Simulation summary

[CCSD(T)//ωB97X-D3(BJ)] the gas-phase ion-pair formation e⁻ + CoCl(CO)3 → Co(CO)3⁺ + Cl⁻ + e⁻ (remark: not checked against measurements; some of this molecule's thresholds have a large triples correction; a ground state's spin is unsure): reaction threshold energy from thermochemistry at 0 K = 7.27 eV
[r²SCAN] Ni2Al3 (space group P-3m1), S at a vacancy trap on the Ni sublattice, nearest neighbors of S: 7 Al: d_min(S-Al) = 2.16 Å, S–vacancy distance (vacancy on the nearest ideal Ni site) = 0.60 Å
[HSE06] beta-Ga2O3, Fe–Zn complex (Fe_Ga–Zn_Ga), charge 0, spin 2, on the Ga site with 4 O at a mean 1.84 Å and the Ga site with 6 O at a mean 2.00 Å, about C1 symmetry, nucleus: O with 2 Ga at 1.85 to 1.86 Å and 1 Fe at 1.92 Å, 1.92 Å from the atom with the most spin: atomic p spin population ρp (PAW sphere) = 0.052 electrons
[ωB97X-D3(BJ)] gas-phase oxidative-addition pathway from NiCl2 + HBr to NiHBrCl2 (remark: spin-contaminated; a species has a lower, rearranged form): ΔSr(T = 298 K, P = 1 bar) = -121.2 J/(mol K), zero-point energy difference (products minus reactants) = 2.9 kJ/mol
[ωB97X-D3(BJ)] transition state of the gas-phase ligand exchange Ni(dmap)2 + AlH3 → NiH(dmap) + AlH2(dmap), singlet path; dmap: 1-dimethylamino-2-propoxide (remark: spin-contaminated): length of the breaking Ni–O bond = 1.99 Å, Ni-O Mayer bond order (breaking bond) = 0.72, length of the breaking Al–H bond = 1.69 Å, Al-H Mayer bond order (breaking bond) = 0.63, distance between the Ni and H atoms of the bond being made = 1.76 Å, MBO(Ni···H) for the bond being formed = 0.37
[binary-encounter-Bethe (BEB) theory on G0W0 levels//ωB97X-D3(BJ)] gaseous Rh(EtCp)(CO), name: carbonyl(ethylcyclopentadienyl)rhodium (remark: not checked against measurements; a ground state's spin is unsure): ⟨σ_ion v⟩ for Maxwellian electrons at kT_e = 2 eV = 1.8e-15 m³/s, ⟨σ_ion v⟩ for Maxwellian electrons at kT_e = 3 eV = 9.7e-15 m³/s, ⟨σ_ion v⟩ for Maxwellian electrons at kT_e = 5 eV = 4.8e-14 m³/s, ⟨σ_ion v⟩ for Maxwellian electrons at kT_e = 10 eV = 2.1e-13 m³/s
[PBE0-D3(BJ)//ωB97X-D3(BJ)] gas-phase ion-pair formation e⁻ + SiBr(NMe2)2 → SiBr(NMe2)⁻ + NMe2⁺ (rearranged) + e⁻ (remark: not checked against measurements): reaction threshold energy from thermochemistry at 0 K = 7.37 eV
[r2SCAN with HSE06 band edges] zircon-type HfSiO4, Cu substituting for Hf (remark: an unsure finite-size correction; this method missed its lab check on levels): zero-phonon energy for hole capture at a centre of charge -3 = 5.10 eV, relaxation energy for hole capture in charge state -3 = 0.87 eV, mean phonon energy ħω for hole capture at q = -3 = 79 meV, HR factor S, lower limit (h⁺ capture, charge state -3) = 11.0, classical activation barrier to radiationless hole capture at a centre of charge -3 = 5.18 eV, photoluminescence linewidth at room temperature for recombination of a valence-band hole with the defect in charge state -3 = 0.65 eV
[r2SCAN on r2SCAN+rVV10 geometries] W(110), with half a layer of O in threefold hollows (2×1), O atom (in O2Ru; bonded to Ru, and to 2 W of the surface) of reacted RuO4 (split into O2Ru (on W) and 2 × O (on W)), coverage 0.88 per nm² (remark: other products may be lower): net Bader charge of the oxygen atom in the ground state = -1.00 e, O Bader charge (core-hole state, incl. hole charge) = -0.70 e, extra electrons in the adsorbate's Bader volumes with the core hole relative to the ground state (overestimate of charge transfer) = 0.77
[r2SCAN ΔSCF on r2SCAN+rVV10 geometries] TiN(111) with NH adsorbed at 100% of the lattice positions that the next N atoms would occupy, surface N atom (bonded to H and 3 Ti, and to B of the adsorbate; donating an H bond to N; 0.4 Å above the adsorbate-free surface's top heavy atom) beside intact adsorbed BCl3, coverage 1.08 × 10¹⁴ cm⁻² (remark: its lab check passed, but had no case like this; an idealized termination): N 1s binding energy (referenced to the Fermi level, calibrated to one measured line) = 397.52 eV, ΔBE(N 1s) vs. the substrate peak = 0.30 eV, N 1s initial-state shift vs. the substrate line = -0.52 eV, final-state relaxation term in BE(N 1s) − BE(substrate N 1s) = 0.82 eV
[HSE06] diamond cubic Si, Au–H complex (Au_Si–H_i), ground-state structure at each charge state q (remark: the spin is unsure): defect relaxation volume for q = 0 = 6.6 Å^3, lowest (most negative or least positive) strain derivative of the formation energy among defect orientations, (001) biaxial tension, q = 0 = -108 meV/%, (dE_f/dε_∥)_max over orientations, (001) biaxial strain, tension positive, q = 0 = -23 meV/%, strain sensitivity of the defect formation energy under [110] uniaxial tensile stress, signed minimum over orientations (q = 0) = -91 meV/%, maximum ∂E_form/∂ε over orientations, uniaxial tension along [110] with lateral relaxation, charge state 0 = -4 meV/%
[PBEsol] Rh (space group Fm-3m), adsorbed atomic F on the (111) surface, unreconstructed, with the B step (close-packed, with a triangular microfacet), on the vicinal (332) surface with terraces 12.3 Å wide, one F per 8.0 Å of step, with F in the terrace's middle, in an hcp hollow, bonded to 3 Rh of the terrace (remark: not checked against measurements; on a coarse k-mesh; may be a saddle): site energy referenced to the most favourable position at the centre of the terrace = 0.20 eV
[r2SCAN+rVV10] M-phase (P21/c) HfO2 (-111) film with 6 layers of metal ions and vacuum on both sides, p(2×1), clean surfaces, 2 substitutional La at Hf sites with 1 O vacancy per 87 Å² cell, dopants in the surface cation layer (remark: not checked against measurements): average effective coordination number of La = 5.45, mean distance from La to its bonded neighbours = 2.373 Å, mean net atomic charge of La from Bader analysis = 2.15 e, shortest La–La distance = 3.84 Å, separation of the closest La–V_O pair = 2.04 Å, bond-vector change averaged over bonds far from the dopants = 0.00 Å
[HISS] interstitial O near the a-SiO2/a-InGaZnO4 interface (model 2), 6.3 Å into the amorphous InGaZnO4 from interface 2, bonded to 1 Ga + 1 In + 1 Zn at charge +2, bonded to 1 Ga + 1 In + 1 Zn at charge -2 (remark: one site in one model; the defect moves or rebonds away from this site; not converged with the cell's size; its depth differs with its charge; the same calculation in HSE06 missed its lab check): effective correlation energy U (negative for negative-U behavior), charge state -1 = -1.02 eV
[r2SCAN+rVV10] amorphous Al2O3 with 7.2 F/nm², ligand transfer F* + Zn(C2H5)2 → C2H5* + ZnF(C2H5), which hands C2H5 to a top Al atom (originally bonded to 2 O and 2 F), 1.11 nm² surface cell (remark: not checked against measurements; one patch of a glass that a learned potential made; the surface is metastable, as it has a lower form): adsorption energy before reaction (negative if bound) = -0.83 eV, reaction energy from the separated reactants to the separated products = 0.66 eV, reaction energy to the adsorbed products, referenced to the separated reactants, excluding desorption = -0.55 eV, product desorption energy = 1.21 eV
[DD-r2SCAN] zinc-blende ZnSe (space group F-43m), Cu substituting for Zn, ground-state structure at each charge state q (remark: not checked against measurements): (0/1-) acceptor level above the valence band = 0.87 eV, pressure coefficient of the (0/-1) transition level relative to the valence band maximum = -10 meV/GPa, rate of change with pressure of EC − ET for the (0/-1) level = 79 meV/GPa; vs measured: ZnSe (F-43m): defect level above the valence band = 0.7 eV (for Cu, acceptor, approximate)